Calculated properties

We ran CCSD(T)//ωB97X-D3(BJ) on the gas-phase conversion of Al(CH$_{3}$)$_{2}$Cl to Al(CH$_{3}$S)(CH$_{3}$)Cl via protonolysis by CH$_{3}$SH with release of CH$_{4}$ (remark: the same calculation in ωB97M-V missed its lab check on activation energies) and found that its enthalpic barrier at 298 K from infinitely separated reactants along the singlet reaction path is 22.5 kJ mol⁻¹.

When the gas-phase ligand exchange SiHCl3 + Si(CH3)3(N(CH3)2) → SiCl3N(CH3)2 + SiH(CH3)3 is calculated with PW6B95-D3(BJ)//ωB97X-D3(BJ) (remark: not checked against measurements), the enthalpic barrier at 298 K from infinitely separated reactants along the singlet reaction path is 90.7 kJ mol⁻¹.

When the gas-phase abstraction Zn(C2H5)2 + CH3 → Zn(C2H4)(C2H5) + CH4 is calculated with ωB97M-V//ωB97X-D3(BJ) (remark: this method missed its lab check on activation energies), the ΔH‡ (298 K, doublet path, vs. separated reactants) is 42.6 kJ mol⁻¹.

We ran PBE0-D3(BJ)//ωB97X-D3(BJ) on the homogeneous gas reaction OsO$_{4}$ + H$_{2}$S → OsO$_{3}$(OH)(SH) (addition route) (remark: not checked against measurements) and found that its enthalpic barrier at 298 K from infinitely separated reactants along the singlet reaction path is 99.7 kJ mol⁻¹.

We ran PW6B95-D3(BJ)//ωB97X-D3(BJ) on the vapor-phase conversion of Al(C$_{2}$H$_{5}$)$_{3}$ and CF$_{3}$ into Al(CH$_{3}$CH)(C$_{2}$H$_{5}$)$_{2}$ and CHF$_{3}$ by an abstraction mechanism (remark: the same calculation in ωB97M-V missed its lab check on activation energies) and found that its ΔH‡ (298 K, doublet path, vs. separated reactants) is 9.9 kJ mol⁻¹.

When gas-phase silyl group transfer between RuOF$_{4}$ and SiH$_{2}$Cl$_{2}$ producing RuO(SiHCl$_{2}$)F$_{3}$ and HF is calculated with CCSD(T)//ωB97X-D3(BJ) (remark: not checked against measurements; its basis overbinds saddles with such heavy atoms, so the barrier is probably too low), the enthalpic barrier at 298 K from infinitely separated reactants along the singlet reaction path is 120.0 kJ mol⁻¹.

We ran PW6B95-D3(BJ)//ωB97X-D3(BJ) on the gas-phase abstraction SiH(N(CH3)2)3 + NH2 → Si(N(CH3)2)3 + NH3 (remark: the same calculation in ωB97M-V missed its lab check on activation energies) and found that its ΔH‡ (298 K, doublet path, vs. separated reactants) is 2.2 kJ mol⁻¹.

We ran PW6B95-D3(BJ)//ωB97X-D3(BJ) on the gas-phase protolysis SiH(CH3)3 + CH3C(O)OH → Si(CH3)3(OC(CH3)(O)) + H2 (remark: the same calculation in ωB97M-V missed its lab check on activation energies) and found that its enthalpic barrier at 298 K from infinitely separated reactants along the singlet reaction path is 107.2 kJ mol⁻¹.

When the gas-phase protonolysis CpIn + HBr → InBr + CpH is calculated with ωB97M-V//ωB97X-D3(BJ) (remark: this method missed its lab check on activation energies), the enthalpic barrier at 298 K from infinitely separated reactants along the singlet reaction path is 39.1 kJ mol⁻¹.

When the gas-phase protolysis Mo(OH)F5 + H2O → Mo(OH)2F4 + HF is calculated with CCSD(T)//ωB97X-D3(BJ) (remark: the same calculation in ωB97M-V missed its lab check on activation energies; its basis overbinds saddles with such heavy atoms, so the barrier is probably too low), the enthalpic barrier at 298 K from infinitely separated reactants along the singlet reaction path is 43.6 kJ mol⁻¹.

When the gas-phase conversion of AlF$_{2}$I to AlFI$_{2}$ via protonolysis by HI with release of HF is calculated with PW6B95-D3(BJ)//ωB97X-D3(BJ) (remark: the same calculation in ωB97M-V missed its lab check on activation energies; the saddle lies below the separated products), the enthalpic barrier at 298 K from infinitely separated reactants along the singlet reaction path is -3.8 kJ mol⁻¹.

When the vapor-phase ligand metathesis of GeH$_{3}$CH$_{3}$ with Al(CH$_{3}$)$_{3}$ giving GeH$_{2}$(CH$_{3}$)$_{2}$ and AlH(CH$_{3}$)$_{2}$ is calculated with ωB97M-V//ωB97X-D3(BJ) (remark: not checked against measurements), the enthalpic barrier at 298 K from infinitely separated reactants along the singlet reaction path is 103.9 kJ mol⁻¹.